{"compound": "aqueous reaction H14F2Si10 (SMILES F[Si]1(F)[SiH]2[SiH2][SiH]3[SiH2][SiH]([SiH2]2)[SiH2][SiH]1[SiH2]3) + S(O)2(OH)(OOH) → H14F2OSi10 (SMILES F[Si]1(F)O[SiH]2[SiH2][SiH]3[SiH2][SiH]([SiH2]2)[SiH2][SiH]1[SiH2]3) + H2SO4", "system": "solutes in molecular (undissociated) form, 1 M in pure water, implicit solvation only", "method": "PBE0-D3(BJ)/SMD//B3LYP-D4", "remark": "checked against only a few measurements", "Gibbs energy of reaction at 25 °C [kJ/mol]": -515.6}
{"compound": "HBr + AlCl₂(NH₂)(H₂O) reaction yielding NH₃ + AlBrCl₂(H₂O) in water", "system": "solutes in molecular (undissociated) form, 1 M in pure water, implicit solvation only", "method": "DLPNO-CCSD(T)/CBS//B3LYP-D4 plus ωB97M-V/SMD solvation", "remark": "checked against only a few measurements", "Gibbs energy of reaction at 25 °C [kJ/mol]": 6.5}
{"compound": "HF + Ge(OH)(OGeH₃)₃ reaction yielding GeH₃(OH) + GeF(OH)(OGeH₃)₂ in water", "system": "solutes in molecular (undissociated) form, 1 M in pure water, implicit solvation only", "method": "ωB97M-V/C-PCM//B3LYP-D4", "remark": "checked against only a few measurements", "Gibbs energy of reaction at 25 °C [kJ/mol]": -22.5}
{"compound": "H₂O + GeH(GeH₃)(SiH₃)₂ reaction yielding H₂ + Ge(OH)(GeH₃)(SiH₃)₂ in water", "system": "solutes in molecular (undissociated) form, 1 M in pure water, implicit solvation only", "method": "r2SCAN-D4/SMD//B3LYP-D4", "remark": "checked against only a few measurements", "Gibbs energy of reaction at 25 °C [kJ/mol]": 8.5}
{"compound": "the aqueous reaction H2O2 + ZrF3(NH2) → NH3 + ZrF3(OOH)", "system": "undissociated molecules at 1 mol/L in pure water, no explicit solvent", "method": "DLPNO-CCSD(T)/CBS//B3LYP-D4 plus ωB97M-V/SMD solvation", "remark": "checked against only a few measurements", "Gibbs energy of reaction at 25 °C [kJ/mol]": -80.5}
{"compound": "HCl + GeF₂(OH)(OSiH₃) reaction yielding SiH₃(OH) + GeF₂Cl(OH) in water", "system": "solutes in molecular (undissociated) form, 1 M in pure water, implicit solvation only", "method": "DLPNO-CCSD(T)/CBS//B3LYP-D4 plus ωB97M-V/SMD solvation", "remark": "checked against only a few measurements", "Gibbs energy of reaction at 25 °C [kJ/mol]": -18.8}
{"compound": "the aqueous reaction HF + SiH2F(SiH3) → SiHF2(SiH3) + H2", "system": "undissociated molecules at 1 mol/L in pure water, no explicit solvent", "method": "DLPNO-CCSD(T)/CBS//B3LYP-D4 plus ωB97M-V/SMD solvation", "remark": "checked against only a few measurements; the continuum hydrates HF too weakly", "Gibbs energy of reaction at 25 °C [kJ/mol]": -107.3}
{"compound": "SiF₃(OSiF₃)(aq) + H₃PO₄(aq) → SiF₃(OP(O)(OH)₂)(aq) + SiF₃(OH)(aq)", "system": "solutes in molecular (undissociated) form, 1 M in pure water, implicit solvation only", "method": "LC-ωPBE-D3(BJ)/SMD//B3LYP-D4", "remark": "checked against only a few measurements", "Gibbs energy of reaction at 25 °C [kJ/mol]": 9.1}
{"compound": "solution-phase reaction H₃PO₄ + Zr(OH)₃(OZrF₂(OH)) → ZrF₂(OH)(OP(O)(OH)₂) + Zr(OH)₄ (solvent: water)", "system": "solutes in molecular (undissociated) form, 1 M in pure water, implicit solvation only", "method": "PBE0-D3(BJ)/SMD//B3LYP-D4", "remark": "checked against only a few measurements", "Gibbs energy of reaction at 25 °C [kJ/mol]": -9.7}
{"compound": "the aqueous reaction NH3 + Hf(OH)3(OHf(OH)3) → Hf(OH)3(NH2) + Hf(OH)4", "system": "undissociated molecules at 1 mol/L in pure water, no explicit solvent", "method": "ωB97M-V/C-PCM//B3LYP-D4", "remark": "checked against only a few measurements", "Gibbs energy of reaction at 25 °C [kJ/mol]": 71.3}
{"compound": "S(O)₂(OH)(OOH) + SiH(GeH₃)₃ reaction yielding H₂SO₄ + Si(OH)(GeH₃)₃ in water", "system": "solutes in molecular (undissociated) form, 1 M in pure water, implicit solvation only", "method": "ωB97M-V/SMD//B3LYP-D4", "remark": "checked against only a few measurements", "Gibbs energy of reaction at 25 °C [kJ/mol]": -419.1, "electronic energy of reaction [kJ/mol]": -423.9}
{"compound": "H₂O + Si(OH)₂(OSiH₃)(CH₂CH₂CF₃) reaction yielding SiH₃(OH) + Si(OH)₃(CH₂CH₂CF₃) in water", "system": "solutes in molecular (undissociated) form, 1 M in pure water, implicit solvation only", "method": "PBE0-D3(BJ)/SMD//B3LYP-D4", "remark": "checked against only a few measurements", "Gibbs energy of reaction at 25 °C [kJ/mol]": 8.1}
{"compound": "the aqueous reaction CH3C(O)OOH + [SiF3(SiH2BH3)]⁻ → CH3COOH + [SiF3(OSiH2BH3)]⁻", "system": "undissociated molecules at 1 mol/L in pure water, no explicit solvent", "method": "ωB97M-V/C-PCM//B3LYP-D4", "remark": "checked against only a few measurements", "Gibbs energy of reaction at 25 °C [kJ/mol]": -527.4}
{"compound": "the aqueous reaction H2O2 + Si(OH)3(PH2) → H2O + Si(OH)3(OPH2)", "system": "undissociated molecules at 1 mol/L in pure water, no explicit solvent", "method": "ωB97M-V/C-PCM//B3LYP-D4", "remark": "checked against only a few measurements", "Gibbs energy of reaction at 25 °C [kJ/mol]": -409.7}
{"compound": "the aqueous reaction H3PO4 + Al(OH)2(OAlCl2(H2O))(H2O) → P(O)(OH)2(OAlCl2(H2O)) + Al(OH)3(H2O)", "system": "undissociated molecules at 1 mol/L in pure water, no explicit solvent", "method": "LC-ωPBE-D3(BJ)/SMD//B3LYP-D4", "remark": "checked against only a few measurements", "Gibbs energy of reaction at 25 °C [kJ/mol]": 8.3}
{"compound": "SiF₃(SbH₂) + H₂O₂ reaction yielding SiF₃(OSbH₂) + H₂O in water", "system": "solutes in molecular (undissociated) form, 1 M in pure water, implicit solvation only", "method": "DLPNO-CCSD(T)/CBS//B3LYP-D4 plus ωB97M-V/SMD solvation", "remark": "checked against only a few measurements", "Gibbs energy of reaction at 25 °C [kJ/mol]": -445.4}
{"compound": "SiF(SiH₃)₃ + NH₂OH reaction yielding SiF(ONH₂)(SiH₃)₂ + SiH₄ in water", "system": "solutes in molecular (undissociated) form, 1 M in pure water, implicit solvation only", "method": "ωB97M-V/C-PCM//B3LYP-D4", "remark": "checked against only a few measurements", "Gibbs energy of reaction at 25 °C [kJ/mol]": -94.2}
{"compound": "aqueous reaction H2O + [SiF3(OAl(OH)3)]⁻ → SiF3(OH) + [Al(OH)4]⁻", "system": "solutes in molecular (undissociated) form, 1 M in pure water, implicit solvation only", "method": "LC-ωPBE-D3(BJ)/SMD//B3LYP-D4", "remark": "checked against only a few measurements", "Gibbs energy of reaction at 25 °C [kJ/mol]": 42.9}
{"compound": "the aqueous reaction CH3C(O)OOH + Si(OH)3(SiH2SiH3) → CH3COOH + Si(OH)3(OSiH2SiH3)", "system": "undissociated molecules at 1 mol/L in pure water, no explicit solvent", "method": "LC-ωPBE-D3(BJ)/SMD//B3LYP-D4", "remark": "checked against only a few measurements", "Gibbs energy of reaction at 25 °C [kJ/mol]": -527.5}
{"compound": "reaction H₂O + Si(OH)₃(Si(SiH₃)₃) → Si(OH)₄ + SiH(SiH₃)₃ in aqueous solution", "system": "solutes in molecular (undissociated) form, 1 M in pure water, implicit solvation only", "method": "DLPNO-CCSD(T)/CBS//B3LYP-D4 plus ωB97M-V/SMD solvation", "remark": "checked against only a few measurements", "Gibbs energy of reaction at 25 °C [kJ/mol]": -110.8}
{"compound": "H₂O + Zn(OH)(SeH)(H₂O)₂ reaction yielding Zn(OH)₂(H₂O)₂ + SeH₂ in water", "system": "solutes in molecular (undissociated) form, 1 M in pure water, implicit solvation only", "method": "LC-ωPBE-D3(BJ)/SMD//B3LYP-D4", "remark": "checked against only a few measurements", "Gibbs energy of reaction at 25 °C [kJ/mol]": 65.1}
{"compound": "reaction H₂O + Si(OH)₃(OSc(OH)₂(H₂O)) → Si(OH)₄ + Sc(OH)₃(H₂O) in aqueous solution", "system": "solutes in molecular (undissociated) form, 1 M in pure water, implicit solvation only", "method": "ωB97M-V/SMD//B3LYP-D4", "remark": "checked against only a few measurements", "Gibbs energy of reaction at 25 °C [kJ/mol]": 18.2, "electronic energy of reaction [kJ/mol]": 45.7}
{"compound": "reaction H₃PO₄ + SiH(OH)(GeH₃)₂ → H₂O + P(O)(OH)₂(OSiH(GeH₃)₂) in water", "system": "solutes in molecular (undissociated) form, 1 M in pure water, implicit solvation only", "method": "ωB97M-V/SMD//B3LYP-D4", "remark": "checked against only a few measurements", "Gibbs energy of reaction at 25 °C [kJ/mol]": 3.0, "electronic energy of reaction [kJ/mol]": -20.2}
{"compound": "NH₂OH + GeH(OH)₂(GeH₃) reaction yielding GeH(OH)₂(ONH₂) + GeH₄ in water", "system": "solutes in molecular (undissociated) form, 1 M in pure water, implicit solvation only", "method": "LC-ωPBE-D3(BJ)/SMD//B3LYP-D4", "remark": "checked against only a few measurements", "Gibbs energy of reaction at 25 °C [kJ/mol]": -5.8}
{"compound": "CH₃C(O)OOH + SiF₃(SiH₂CH₃) reaction yielding CH₃COOH + SiF₃(OSiH₂CH₃) in water", "system": "solutes in molecular (undissociated) form, 1 M in pure water, implicit solvation only", "method": "ωB97M-V/C-PCM//B3LYP-D4", "remark": "checked against only a few measurements", "Gibbs energy of reaction at 25 °C [kJ/mol]": -549.5}
{"compound": "reaction HCl + Ta(O)(OH)₂(NHTa(O)(OH)₂) → Ta(O)(OH)₂(NH₂) + Ta(O)Cl(OH)₂ in aqueous solution", "system": "solutes in molecular (undissociated) form, 1 M in pure water, implicit solvation only", "method": "DLPNO-CCSD(T)/CBS//B3LYP-D4 plus ωB97M-V/SMD solvation", "remark": "checked against only a few measurements", "Gibbs energy of reaction at 25 °C [kJ/mol]": -61.2}
{"compound": "HF + SiF₃(SiH₂PH₂) reaction yielding SiF₄ + SiH₃(PH₂) in water", "system": "solutes in molecular (undissociated) form, 1 M in pure water, implicit solvation only", "method": "DLPNO-CCSD(T)/CBS//B3LYP-D4 plus ωB97M-V/SMD solvation", "remark": "checked against only a few measurements; the continuum hydrates HF too weakly", "Gibbs energy of reaction at 25 °C [kJ/mol]": -132.4}